| Crystal | Symmetry | Theory | Absorption cross section per unit volume of a small sphere in water from 400 to 700 nm [μm²/μm³] | Absorption cross section per unit volume of a small sphere in water from 700 to 1350 nm [μm²/μm³] |
|---|---|---|---|---|
| ThAg$_{3}$I$_{2}$Br$_{6}$ | C2/m | r2SCAN+rVV10 | 1.7 | 5.6 |
| PdLaCaSi$_{2}$ | C2/m | DFT (r2SCAN) | 19 | 6.9 |
| MgLa$_{2}$ | I4/mmm | DFT (r2SCAN) | 19 | 4.9 |
| PtIrB | P2$_{1}$/m | DFT (r2SCAN) | 19 | 3.4 |
| Mg3Pd2AuGa3 | P-62m | DFT (r2SCAN) | 19 | 2.9 |
| Zr8Co2Zn | C2/m | DFT (r2SCAN) | 12 | 3.9 |
| Y4Mg3Ru2 | P2/m | DFT (r2SCAN) | 20 | 5.8 |
| RhMo$_{3}$V$_{4}$ | Pmmm | DFT (r2SCAN) | 9.8 | 2.8 |
| PdRhY$_{2}$ | Fm-3m | DFT (r2SCAN) | 26 | 6.7 |
| Ga$_{3}$NbTi$_{2}$ | Cmmm | DFT (r2SCAN) | 15 | 6.3 |
| Mg$_{5}$Sc$_{2}$Li | I4/mmm | DFT (r2SCAN) | 16 | 6.2 |
| PtIrW | Imm2 | DFT (r2SCAN) | 7.3 | 3.4 |
| Cu$_{2}$RhSc$_{3}$ | P-3m1 | DFT (r2SCAN) | 25 | 7.9 |
| Zn$_{12}$Pd$_{5}$Ba$_{2}$ | R-3m | DFT (r2SCAN) | 23 | 3.8 |
| Cu$_{4}$Y$_{3}$P$_{4}$O$_{2}$ | I4/mmm | DFT (r2SCAN) | 10 | 8.5 |
| Ga$_{16}$Co$_{3}$Tb$_{4}$ | P4/mmm | DFT (r2SCAN) | 9.5 | 3.3 |
| ordered TlAgSe$_{1.5}$S$_{0.5}$ | C2 | r2SCAN+rVV10 | 16 | 4.5 |
| GaCu$_{4}$Sc | F-43m | DFT (r2SCAN) | 13 | 1.4 |
| Ga$_{2}$Nb | Pnma | DFT (r2SCAN) | 11 | 4.3 |
| Pu$_{2}$LuO$_{4}$ | Fd-3m | r2SCAN+U | 12 | 6.8 |
| GaCo$_{2}$Hf$_{2}$ | Immm | DFT (r2SCAN) | 15 | 4.8 |
| Nb$_{4}$Ba$_{3}$O$_{12}$ | Im-3m | DFT (r2SCAN) | 1.2 | 38 |
| La2AuO4 | Cmce | DFT (r2SCAN) | 6.9 | 18 |
| Sr2Ir3Sb4 | Fmmm | DFT (r2SCAN) | 11 | 3.9 |